r2SCAN molecular dynamics run on SiC (P6_3mc, hexagonal), C primary knock-on atom (PKA), 4H polytype, on one of the polytype's inequivalent sites, bonded to 4 Si, 192-atom cell at 0 K, kicked about 3° off the line of one of its bonds, away from that neighbour, 68° from pointing at a bonded neighbour, 112° from the c axis, on a line that passes 1.6 Å from the Si atom 3.2 Å ahead, one trajectory after a recoil of 22.6 eV finished: number of C lattice sites left unoccupied = 1, number of Si lattice sites left unoccupied = 0.00, total number of atoms left in interstitial, off-lattice or antisite positions = 2, like-atom replacement count = 0.00, final PKA displacement = 5.9 Å
ωB97M-V/SMD//B3LYP-D4 with no outer waters run on aqueous [BaCl(H2O)7]⁺ ion, distorted dodecahedral, singlet finished: Wiberg bond order of the Ba–Cl bond = 0.07, lowest Ba–H2O bond order (Wiberg) = 0.03, Ba–H₂O Wiberg bond order (highest value) = 0.04
rev-vdW-DF2//r2SCAN+rVV10 run on hydroxylated monoclinic ZrO2(-111), with 2.3 terminal OH, 2.3 bridging OH and 2.3 H2O per nm², etch step *Zr + *OH + HF(g) + HF(g) → *Zr-F + HF(g) + H2O(g) (HF turning OH into H2O, with a second HF as the proton's relay), 1.33 nm² cell (remark: not checked against measurements) finished: total binding energy of the two coadsorbed reactants relative to the free molecules and surface (negative if bound) = -1.20 eV, energy of reaction for infinitely separated reactants and products = -0.46 eV
binary-encounter-Bethe (BEB) theory on G0W0 levels//ωB97X-D3(BJ) run on gaseous MoCl(CO)2, name: dicarbonylchloromolybdenum (remark: not checked against measurements; a ground state's spin is unsure) finished: total EI cross section (70 eV) = 15.0 Å², total EI cross section (100 eV) = 14.8 Å², total EI cross section (200 eV) = 12.0 Å², total EI cross section (500 eV) = 7.16 Å², total EI cross section (1000 eV) = 4.38 Å²